{"formula": "MoF5", "sg": "C2/m", "xc": "revPBE+D3", "remark": "D3 may have made this false", "site-resolved spin magnetic moment of Mo [μB]": 0.45}
{"formula": "Mo5Ge3", "sg": "P63/mcm", "xc": "DFT-r2SCAN", "site-resolved spin magnetic moment of Mo [μB]": 0.18}
{"formula": "MoBr3", "sg": "Pmmn", "xc": "MS2", "site-resolved spin magnetic moment of Mo [μB]": 1.75}